Computed values

[r2SCAN+U] MgTaMoO6 (P42nm): magnesium electric field gradient (Vzz) = -1.28 ×10²¹ V/m², quadrupole asymmetry parameter for magnesium = 0.50, unsigned quadrupole coupling constant (QCC) of Mg = 6.14 MHz, highest Mg NQR frequency = 1.76 MHz, tantalum electric field gradient (Vzz) = 22.2 ×10²¹ V/m², quadrupole asymmetry parameter for tantalum = 0.72
[HSE06] Mg2ZnN2 (C2/m): calculated smallest direct gap = 1.71 eV, calculated band gap with SOC = 1.71 eV
[r2SCAN+U+rVV10] NbMoBr6Cl4 (P1): magnetization = 0.034 T
[r2SCAN] LaAuOS (P21): energy above the convex hull = 87 meV/atom, cohesive energy of the solid = 5.41 eV per atom, ρ = 6.58 g/cm^3, ΔHf (incl. SOC) = -2.117 eV per atom
[r2SCAN] NaEuCr2O8 (I-4m2): Cr–O nearest-neighbor distance = 1.64 Å, Eu–O nearest-neighbor distance = 2.37 Å, Na–O nearest-neighbor distance = 2.40 Å
[r2SCAN] MgZr5Ru4 (P4/mmm): position of the reflectivity dip = 400 nm, reflectivity at the dip wavelength = 46 %
[r2SCAN] CaMgPtGa2 (Imm2): absorption cross section per particle volume (C_abs/V) for a small sphere immersed in water, 400 to 700 nm = 21 μm²/μm³, absorption cross section per particle volume (C_abs/V) for a small sphere immersed in water, 700 to 1350 nm = 5.5 μm²/μm³
[r2SCAN] Ca2NiCuP2 (P-6m2): 3d-projected local density of states at the Fermi level per eV per calcium atom = 0.11, 3d-projected local density of states at the Fermi level per eV per nickel atom = 0.66, 3d-projected local density of states at the Fermi level per eV per copper atom = 0.11, 3p-projected local density of states at the Fermi level per eV per phosphorus atom = 0.28